Q: What does r2SCAN+rVV10 + transition-state theory with a kT/h prefactor give for a near-interface Si dangling bond with three O back-bonds at SiO2/Si(001) (3.1 Å into the amorphous SiO2 from interface 1, total charge 0, reaction: Si-H + H2O → Si-OH + H2) (remark: one path at one site in one model; not checked against measurements)?
A: The log10 of the ZPE-corrected forward rate constant in s⁻¹ at 125 °C is -6.7, the log10 of the ZPE-corrected forward rate constant in s⁻¹ at 400 °C is 1.5, the log10 of the backward rate constant in s⁻¹, including ZPE correction, at 125 °C is -18.3 and the log10 of the backward rate constant in s⁻¹, including ZPE correction, at 400 °C is -5.3.

Q: What does r2SCAN ΔSCF on r2SCAN+rVV10 geometries give for an O atom (bonded to C, and to 3 Mo of the surface) of intact adsorbed 2,2,6,6-tetramethyl-3,5-heptanedione (enol) on pristine Mo(110) (coverage 0.65 per nm²) (remark: not checked against measurements)?
A: The core-level O 1s binding-energy shift (relative to O bonded to C in gaseous Hthd, after adding the adsorbate-free surface's work function) is -0.80 eV, the initial-state part of the O 1s shift (relative to O bonded to C in gaseous Hthd, after adding the adsorbate-free surface's work function) is 2.30 eV and the final-state (screening) part of the O 1s shift (relative to O bonded to C in gaseous Hthd, after adding the adsorbate-free surface's work function) is -3.10 eV.

Task: estimate the HSE06 ΔSCF on r2SCAN+rVV10 geometries result for a surface O atom (bonded to H and Si, and to Al of the adsorbate; 0.1 Å below the adsorbate-free surface's top heavy atom) beside the adsorbed product of the step O-AlEt2* + O3 → O-AlEt(OOOEt)* (earlier: AlEt3 monomer binds at O-H and loses Et as C2H6) on α-cristobalite SiO2(101) with 4.9 single silanols per nm² (coverage 0.61 per nm²) (remark: its lab check passed, but had no case like this; the product may have lower forms).
Answer: BE(O 1s) relative to E_vac of the surface prior to adsorption (single-line experimental calibration) 539.92 eV and EB(O 1s) − EB(substrate O 1s) 1.97 eV

Task: estimate the ωB97M-V/SMD//B3LYP-D4 result for TS3, aqueous H2O2 attack on the Ge-O bond of Ge(OGeH3)2(OH)-OGeH3 (GeO2 cluster), O-O bond of H2O2 retained (3 further explicit waters, etchant at 1 mol/L, associative path; at this point: Ge-O breaks).
Answer: q_IAO(central Ge) 1.75 e and net atomic charge of the leaving O from IAO population analysis -0.89 e

Q: What does rev-vdW-DF2 give for the band of the rock of NH2 bonded to Si (6 modes per cell) at the reacting site before the step N-H* + HfCl4 → N-HfCl3* + HCl on β-Si3N4(10-10) with 4.5 NH2/nm² and 4.5 NH/nm² (1.3 nm² cell) (remark: not checked against measurements)?
A: The absolute IR intensity A per cell (E-field perpendicular to the surface) is 1.2 km/mol.

Q: What does ωB97M-V/SMD//B3LYP-D4 with 12 explicit outer waters give for the half-cell reaction [Cu(C6H4O2)2]²⁻(aq) + e⁻ ⇌ [Cu(C6H4O2)2]³⁻(aq) (ligand, in any protonation state: catecholate) (remark: the method's mean absolute error on like measurements is 0.19 V)?
A: The standard potential E° vs. SHE is -0.94 V.

Q: What does DFT-r2SCAN give for an In atom (bonded to 5 O; 3.64 Å from the defect) at an O vacancy holding one H (charge -1; as H on metal; the missing O was bonded to 2 In and 2 Ga; nearest metals Ga at 1.8 Å, In at 2.4 Å, Ga at 2.5 Å, In at 3.1 Å and In at 3.3 Å) in amorphous In-Ga-Zn oxide (In:Ga:Zn = 2:3:1) (remark: not checked against measurements; a learned potential made the glass; it may ionize in a larger cell; metals trap two of the electrons, and in HSE06 such forms are almost never as stable as charge +1; without the cell's charged background, about 0.2 eV higher per unit of positive charge; with the core hole its sign may differ)?
A: The In 1s BE shift (initial state only) vs. mean In BE of the defect-free film is 0.25 eV and the initial-state chemical shift of the In 1s XPS binding energy from the same atom's defect-free value is 0.06 eV.

Task: estimate the r2SCAN+rVV10 result for an individual Ne atom on a defect-free, free-standing trigonal prismatic (1H) MoTe2 monolayer (at the transition state for passing through).
Answer: highest harmonic wavenumber of the guest with the sheet frozen 364 cm-1, guest harmonic frequency ω (mode 2 in descending order, sheet held rigid) 354 cm-1 and imag. freq. along the path (fixed sheet) 143 cm-1

Task: estimate the r2SCAN+rVV10 result for rutile TiO2 with 1 Ti replaced by In and 1 O by Cl in a supercell of 16 formula units (lowest arrangement found, stress-free, space group Cm, the ideal rutile cell's axes a ≤ b) (remark: not checked against measurements; the rutile cell can't hold a distortion that may lower it; undoped rutile TiO2 comes out much too soft; includes local shifts around the defects).
Answer: mean polar off-centring of titanium along the a axis 0.007 Å, mean polar off-centring of titanium along the b axis 0.033 Å and average c-axis polar displacement of titanium atoms 0.000 Å

Q: What does HSE06 on r2SCAN geometries give for an In atom (bonded to 5 O; to 6 O without the defect; 3.52 Å from the defect) at an O vacancy holding one H (charge -1; as H on metal; the missing O was bonded to 3 Ga; nearest metals Ga at 2.0 Å, Ga at 2.2 Å, Ga at 2.2 Å, Ga at 3.4 Å and In at 3.5 Å) in indium gallium oxide (amorphous, 1 In per 5 Ga) (remark: such values missed their lab check, which had only other elements; a learned potential made the glass; it may ionize in a larger cell; metals trap two of the electrons, and in HSE06 such forms are almost never as stable as charge +1)?
A: The C_Q(¹¹⁵In) is 189 MHz.

Task: estimate the RPBE on r2SCAN+rVV10 geometries result for a shorted capacitor of polar (Pca21) Hf0.5Zr0.5O2 (001) between O-ended RuO2(100) electrodes (8 cation planes thick, ordered alloy, rutile RuO2 strained to fit the film, abrupt single-domain model, polarization counted from cubic fluorite, with 1/2 O added and 1/2 H added for each outermost cation at its top interface, polarized away from the top interface) (remark: not checked against measurements; sensitive to spin; the film became distorted at an interface).
Answer: out-of-plane electric field E_film (negative if opposed to the polarization P) -8.5 MV/cm

Task: estimate the RPBE//r2SCAN+rVV10 result for the reaction O-Ti(NMe2)3* + H2O → O-Ti(NMe2)2(OH)* + HNMe2 (co-reactant's ligand exchange; following O-H* + Ti(NMe2)4 → O-Ti(NMe2)3* + HNMe2; the grafted Ti is bonded to one O and one OH of the surface) on hydroxyl-covered (0001) face of hexagonal La2O3 with an areal density of 10.0 OH nm⁻² (1.20 nm² cell) (remark: not checked against measurements).
Answer: ΔE_ads before reaction (negative if bound) -0.03 eV, ΔE_rxn from the separated reactants to the separated products -0.89 eV, reaction energy at the most stable site found, from separated reactants to separated products -1.20 eV, reaction energy excluding product desorption (separated reactants to adsorbed products) -0.01 eV and desorption energy of the gaseous product -0.88 eV

Task: estimate the ωB97M-V/SMD//B3LYP-D4 result for the aqueous cleavage of the Hf-O bond of Hf(OH)3-OHf(OH)3 (a cluster model of HfO2) by water (6 further explicit waters, in pure water, hydrolysis) (remark: this method missed its lab check; the metal has fewer neighbors than in many solids, so may react far more easily than its film; the metal may hold too few waters; ωB97M-V's barriers on metals are below measured ones; forms with a further bridge, which can be much lower, were left out).
Answer: gas-phase electronic component of the free-energy barrier at 25 °C 28.3 kJ/mol, continuum solvation term of the activation Gibbs energy ΔG‡ at 25 °C 19.2 kJ/mol, vibrational zero-point term in the activation Gibbs energy at T = 25 °C 1.0 kJ/mol, thermal enthalpy contribution to the Gibbs free energy of activation at 25 °C -1.8 kJ/mol and −TΔS‡ at 25 °C 2.9 kJ/mol

Q: What does DFT-HSE06 give for the Mg-C pair (Mg_B–C_B) in c-boron nitride (in its lowest form at each charge) (remark: not checked against measurements)?
A: The (-2/0) charge transition level above the VBM is 5.61 eV, the pressure coefficient of the (0/-2) transition level relative to the valence band maximum is 17 meV/GPa and the ∂(E_CBM − ε(0/-2))/∂P is -14 meV/GPa.

Q: What does DFT-HSE06 give for Ag substituting for Ti (Ag_Ti) in cubic perovskite strontium titanate?
A: The FWHM at room temperature of the luminescence from electron capture by a centre of charge -1 is 0.74 eV.

Task: estimate the transition-state theory with Eckart tunneling on PW6B95-D3(BJ)//ωB97X-D3(BJ) result for the gas-phase oxidative addition RhCp(CO) + HF → RhHCpF(CO) (remark: the same calculation in ωB97M-V missed its lab check on rates; may be far slower at low pressure).
Answer: log₁₀[k∞(100 °C)/(cm³ molec⁻¹ s⁻¹)] -15.3, log₁₀[k∞(200 °C)/(cm³ molec⁻¹ s⁻¹)] -14.9, log₁₀[k∞(300 °C)/(cm³ molec⁻¹ s⁻¹)] -14.6 and log₁₀[k∞(400 °C)/(cm³ molec⁻¹ s⁻¹)] -14.4

Q: What does r2SCAN molecular dynamics give for the recoil ejection of Al from the surface of initially clean Al(110) with 2.2 O atoms added per nm² (kick along the outward normal to the Al atom, which has 6 Al-Al and 2 Al-O bonds to the surface and lies 1.29 Å below the highest atom, 0.90 nm² cell at 0 K, one trajectory after a recoil of 8.335 eV)?
A: The kinetic energy of Al along the surface normal at t = 7.16 fs is 6.79 eV, the kinetic energy of Al along the surface normal at t = 15.94 fs is 3.84 eV, the kinetic energy of Al along the surface normal at t = 24.91 fs is 3.24 eV, the kinetic energy of Al along the surface normal at t = 36.33 fs is 2.97 eV, the kinetic energy of Al along the surface normal at t = 48.25 fs is 2.75 eV and the kinetic energy of Al along the surface normal at t = 58.51 fs is 2.58 eV.

Task: estimate the ωB97X-D3(BJ) result for the transition state for protolytic cleavage in the gas-phase reaction of MoOCl3 and (CH3)2NNH2 to form MoO(CH3N(CH3)NH)Cl2 plus HCl (doublet path).
Answer: r_H–Cl (forming bond) 1.58 Å and Mayer bond order of the developing hydrogen–chlorine bond 0.54

Q: What does HISS give for N on O's site next to a vacancy of O in α-Al2O3 (R-3c) (net spin 1 μB at charge +2 and 0 μB at charge +1, in a metastable form at charge +2) (remark: this method missed its lab check)?
A: The (+1/+2) charge transition level above the VBM is 2.35 eV and the (+1/+2) charge transition level below the CBM is 7.09 eV.

Q: What does harmonic transition-state theory on optB88-vdW//rev-vdW-DF2 give for Al(CH3)3Cl(a) → Al(CH3)3(a) + Cl(a) on the W(110) facet (remark: the same calculation in rev-vdW-DF2 missed its lab check on barriers; a bond is so stretched that an adsorbate may be little more than its pieces; only an estimate, as no saddle converged; further bonds break past the saddle)?
A: The log10 of the forward rate coefficient in s⁻¹ at 200 °C is 10.0, the log10 of the forward rate coefficient in s⁻¹ at 300 °C is 10.4 and the log10 of the forward rate coefficient in s⁻¹ at 400 °C is 10.7.

Task: estimate the DFT-HSE06 result for N interstitial near the amorphous Al2O3/amorphous InGaZnO4 interface (1.1 Å into the amorphous InGaZnO4 from interface 1, bonded to 1 Ga + 2 O at charge +3, bonded to 1 Al + 1 Ga + 1 O + 1 Zn at charge -1) (remark: one site in one model; a lower electronic state wasn't relaxed; this method missed its lab check).
Answer: disproportionation energy U_eff for 2 D^q → D^(q+1) + D^(q−1), q = +1 0.48 eV and disproportionation energy U_eff for 2 D^q → D^(q+1) + D^(q−1), q = 0 0.32 eV

Task: estimate the one-shot HSE06 on r2SCAN+rVV10 orbitals and geometries result for a free-standing (100) film of 6 cation layers cut from non-polar orthorhombic (Pbcn) Hf0.5Zr0.5O2 (indexed on a 4.9 × 5.7 × 5.2 Å cell, Hf and Zr in alternate planes, with 1 × (O replaced by 2 F) on each face per 30 Å² cell) (remark: this method missed its lab check; the k-mesh can miss a band edge).
Answer: bulk-referenced ionization potential (average of the two surfaces) 9.44 eV

Q: What does r2SCAN-D4/SMD//B3LYP-D4 with 12 explicit outer waters give for the reaction of [Fe(C2H7NO)(H2O)4]²⁺ with C2H7NO in water to give [Fe(C2H7NO)2(H2O)2]²⁺ and 2 H2O (ligand, in any protonation state: ethanolamine) (remark: the same calculation in ωB97M-V/SMD missed its lab check; the method's mean absolute error on like measurements is 2.9 log units)?
A: The log K for binding at 25 °C is 0.0.

Task: estimate the PBEsol ΔSCF on r2SCAN+rVV10 geometries result for a surface O atom (bonded to H and Zr, and to C of the adsorbate; 0.8 Å above the adsorbate-free surface's top heavy atom) beside intact adsorbed butanal on hydroxylated monoclinic ZrO2(-111), with 4.5 bridging OH per nm² (coverage 0.75 per nm²) (remark: its lab check passed, but had no case like this; a bond of the surface opens).
Answer: BE(O 1s) relative to E_vac of the surface prior to adsorption (single-line experimental calibration) 537.63 eV and EB(O 1s) − EB(substrate O 1s) 2.80 eV